Calculated properties

DFT-HSE06 predicts that the (010) face of V2BaO6 in C2/m (3.7 Å thick layer) has an E_vac − E_VBM of 8.03 eV.